Simulation summary

h-BN [P6₃/mmc, no. 194], complex formed by O at the N position and antisite N on the B sublattice, at the measured lattice, charge 0, spin 1/2, about Cs symmetry, nucleus: B with 1 O at 1.37 Å and 2 N at 1.43 to 1.45 Å, 2.9 Å from the atom with the most spin, mean of 2 alike / HSE (remark: in a test radical the isotropic part was over 25% off the all-electron value) / principal ¹¹B hyperfine coupling constant of smallest magnitude: -0.57 MHz / middle ¹¹B hyperfine tensor eigenvalue (ordered by magnitude): -1.05 MHz / principal ¹¹B hyperfine coupling constant with the largest absolute value: 1.24 MHz / core-polarization correction to the ¹¹B Fermi-contact hyperfine coupling: -0.30 MHz
indium gallium oxide (amorphous, 2 In per 1 Ga), In atom (with a share of the trapped electrons; neighbours O at 2.07, 2.17, 2.21 and 2.59 Å; nearest metal In at 2.76 Å; 4.67 Å from the defect) at interstitial H (charge -1; as a hydroxyl; nearest metals Ga at 2.5 Å, In at 2.5 Å, In at 2.9 Å, In at 2.9 Å and Ga at 2.9 Å) / r²SCAN (remark: such values missed their lab check, which had only other elements; a learned potential made the glass; metals trap two of the electrons, and in HSE06 such forms are almost never as stable as charge +1; includes a lasting rearrangement of the glass) / ¹¹⁵In NMR quadrupolar coupling parameter C_Q: -366 MHz / quadrupolar asymmetry: 0.61
GaAs, complex formed by N at the As position and antisite Ga on the As sublattice, charge -1, spin 1/2, about C1 symmetry, nucleus: As with 4 Ga at 2.46 to 2.51 Å, 3.88 Å from the atom with the most spin / DD-PBE0 on HSE06 geometries / CQ(⁷⁵As): 27.9 MHz / atomic spin population (Voronoi partitioning): 0.058 electrons
diffusion of the B interstitial or interstitialcy along the Σ3 (112)[1-10] symmetric tilt grain boundary in diamond-cubic Si, charge 0 / r²SCAN (remark: not checked against measurements; a filled level lies in the conduction band, so the defect's own charge may not be the cell's) / excess migration barrier over bulk for the easiest direction: 0.82 eV / migration barrier in the easiest direction minus the bulk's, plus the segregation energy: -0.46 eV
rhombohedral AlLaO₃ [R3̄c, no. 167], complex formed by Si at the Al position and Mg at the Al position, ground-state structure at each charge state q / HSEsol (remark: rough, as the host's stress is far from linear; not checked against measurements) / lowest eigenvalue of the elastic dipole tensor in charge state 0 (positive for lattice expansion): 1.9 eV / middle principal value of the elastic dipole tensor Pij at q = 0 (positive = expands the crystal): 2.3 eV / largest principal value of the elastic dipole tensor in charge state 0 (positive for lattice expansion): 3.4 eV
hydroxylated monoclinic ZrO₂(1̄11) surface (4.5 bridging OH/nm²), Ga atom (bonded to 3 C, and to O of the surface) of intact adsorbed GaEt3, θ = 0.75 nm⁻² / r2SCAN ΔSCF on r2SCAN+rVV10 geometries (remark: its lab check passed, but had no case like this; its calibration, in a metal, may not carry over; a bond of the surface opens) / BE(Ga 2p3/2) relative to E_vac of the surface prior to adsorption (single-line experimental calibration): 1120.61 eV
clean Ge(001)-(2×1), reaction Si2H6(g) → Si2H5* + H* (dissociative adsorption; Si2H5 goes to the P atom and H to the Ge atom) at the two atoms of one dimer (bare Ge and bare P), 2.56 nm² surface cell / HSE06-D3(BJ)//r2SCAN+rVV10 (remark: not checked against measurements; its electronic state is in doubt) / pre-reaction adsorption energy, negative when bound: -0.71 eV / energy change on going from the separated reactants to the product: -1.78 eV
rearranged form of fluorinated wurtzite ZnO(10-10), with F, recoil ejection of O from the surface, 7.681 eV recoil of an O lying 1.73 Å below the topmost atom (3 O-Zn bonds to the surface) at 25° to the outward normal, random open azimuth, 1.34 nm² supercell, 0 K, one trajectory / r2SCAN molecular dynamics / sphere-integrated magnetic moment on the O after 6.72 fs: 0.00 Bohr magnetons / sphere-integrated magnetic moment on the O after 13.41 fs: 0.00 Bohr magnetons / sphere-integrated magnetic moment on the O after 22.23 fs: 0.55 Bohr magnetons / sphere-integrated magnetic moment on the O after 35.85 fs: 1.32 Bohr magnetons / sphere-integrated magnetic moment on the O after 55.68 fs: 1.50 Bohr magnetons / sphere-integrated magnetic moment on the O after 81.44 fs: 1.56 Bohr magnetons
gas-phase reaction MoH2Cp2 + SiCl(OSiH3)3 → MoH2CpCl + Si(OSiH3)3(cyclo[CHCHCHCHCH]), second reactant: a molecular model of a chloride; surface modeled: silica / transition-state theory with Eckart tunneling on ωB97M-V//ωB97X-D3(BJ) (remark: not checked against measurements) / log10 per-collision reaction probability (HPL, 100 °C): -35.0 / log10 per-collision reaction probability (HPL, 200 °C): -29.2 / log10 per-collision reaction probability (HPL, 300 °C): -25.5 / log10 per-collision reaction probability (HPL, 400 °C): -22.8
GaP [F4̄3m, no. 216], Si_Ga substitutional defect in the Ga core of a 60° full dislocation, Burgers vector 1/2⟨110⟩, line along ⟨110⟩, glide plane (111), core structure: glide set, with a 5/7 ring and a single period, one defect per 15.4 Å of line / r²SCAN / dNN(Si), bulk, q = +1: 2.29 Å / Löwdin charge of Si in the bulk, charge state +1: 0.47 e
H interstitial near the interface between HfO₂/SiO₂ and Si₀.₇₅Ge₀.₂₅(001) strained to Si, 0.0 Å into the Si0.75Ge0.25 from interface 1, the upper (001) face of Si0.75Ge0.25 against SiO2, bonded to 1 Ge + 1 Si at charge +1, bonded to 1 Si at charge -1 / HISS (remark: one site in one model; the same calculation in HSE06 missed its lab check) / disproportionation energy U_eff for 2 D^q → D^(q+1) + D^(q−1), q = 0: 0.41 eV
amorphous multicomponent oxide with In, Ga and Zn cations in a mole ratio of 2:1:2, O atom (bonded to 1 In, 1 Ga and 2 Zn; 3.52 Å from the defect) at interstitial H (charge -1; as a hydroxyl; nearest metals In at 2.6 Å, In at 2.6 Å, Zn at 2.8 Å, In at 2.9 Å and Zn at 3.1 Å) / r²SCAN (remark: such values missed their lab check; a learned potential made the glass; it may ionize in a larger cell; metals trap two of the electrons, and in HSE06 such forms are almost never as stable as charge +1) / C_Q (e²qQ/h) of ¹⁷O: -3.32 MHz / quadrupolar asymmetry: 0.76
gaseous MoOCl(NEtMe), name: chloro(ethylmethylamido)oxomolybdenum / G0W0@ωB97X-D3(BJ)//ωB97X-D3(BJ) (remark: not checked against measurements; a ground state's spin is unsure) / vertical ionization energy from occupied level 13 (counted from the HOMO, degenerate levels as one): 13.2 eV / vertical ionization energy from occupied level 14 (counted from the HOMO, degenerate levels as one): 13.3 eV / vertical ionization energy from occupied level 15 (counted from the HOMO, degenerate levels as one): 13.4 eV / vertical ionization energy from occupied level 16 (counted from the HOMO, degenerate levels as one): 14.2 eV / vertical ionization energy from occupied level 17 (counted from the HOMO, degenerate levels as one): 15.2 eV / vertical ionization energy from occupied level 18 (counted from the HOMO, degenerate levels as one): 16.0 eV
interstitial fluorine just below the Co/Si-terminated (110) surface of CoSi₂, F adlayer at 4.9 at./nm² (4 at./cell), most weakly held atom buried at its energetically preferred site 2.15–4.3 Å down, rest of the layer still on the surface / rev-vdW-DF2 (remark: metastable, as a structure with another adatom moved lies lower) / vertical position of F above the clean surface's outermost atoms: -2.73 Å / nearest-neighbor F–Si distance: 1.81 Å / nearest-neighbor F–Co distance: 2.06 Å / minimum separation between this F and the remaining F adatoms: 5.13 Å / q_Bader(F): -0.94 e
gas-phase ligand-exchange reaction MoHF₅ + SiH₄ → MoH₂F₄ + SiH₃F / PW6B95-D3(BJ)//ωB97X-D3(BJ) (remark: not checked against measurements; a species has a lower, rearranged form) / H(products) − H(reactants) at 298 K: -69.5 kJ mol⁻¹
Ru occupying Co sites at the coincidence-lattice interface of B20-structured CoSi(001) against Ti-terminated TiN(111), one solute per 1.15 nm² of interface, lattice-matched at 6:15 surface cells with a 0° twist, mismatch strain of 1.5% and -2.4% taken up by TiN / GGA-PBEsol (remark: not checked against measurements; an idealized interface, with no sites tried inside the TiN; the interface was relaxed in a higher electronic state) / minimum segregation energy over all sites, relative to a substitutional site in bulk CoSi (negative if bound): -0.80 eV